Calculated properties

[DFT-r2SCAN] zirconium vanadium carbide (ZrVC2) (R-3m, #166), (10-10) slab, film 4.5 angstroms in thickness: WF = 3.75 eV
[SevenNet-0 (machine-learned potential)] Cs12O2Br5Cl3 (R32): compression modulus = 10 GPa
[DFT-PBEsol] (110) chalcopyrite CuGaSe2 surface, film 9.9 angstroms in thickness: avg. NN distance rNN = 2.370 Å, slab thickness between the outermost nuclei = 8.694 Å, smallest interatomic separation = 2.309 Å
[DFT (LDA)] (111) Cu3Au-type Ni3Pt surface, film 4.2 angstroms in thickness: net spin moment = 0.62 Bohr magnetons per atom
[DFT-PBE] B2 CoTi (Pm-3m), (110) surface, 8.4 Å film: WF = 4.08 eV
[DFT-PBEsol] tungsten chromium silicide (WCrSi4) (Cmmm, #65) (remark: doubtful: it includes the strain energy of another functional's geometry): E_form = -0.42 eV/atom
[r²SCAN+rVV10] ScInYN3 (P-3m1), C substituting for N (next to 6 In), 5.56% C: calculated largest spacing between adjacent energy levels near the Fermi level = 0.505 eV, calculated occupied-unoccupied gap = 0.000 eV
[DFT-PBE] gallium aluminum arsenide (GaAl3As4) (P-3m1, #164), (11-20) slab, film 9.3 angstroms in thickness (remark: doubtful: it includes the strain energy of another functional's geometry): specific surface energy = 0.41 J m⁻²
[DFT (LDA)] Ru (Fm-3m), (001) surface, 9.5 Å film: density of states N(E) averaged over approximately EF ± 0.2 eV = 1.534 states/eV per atom
[DFT-PBEsol] Ti2TaAlC2 (P63mc): E_form = -0.79 eV/atom
[DFT-r2SCAN] AsNa2O6Ta (R-3, #148): mean atomic volume = 10.5 Å^3/atom
[PET-OMAD-S (machine-learned potential)] indium gallium aluminum antimonide (In2GaAlSb4) (Cm, #8): mean atomic volume = 31.7 Å^3/atom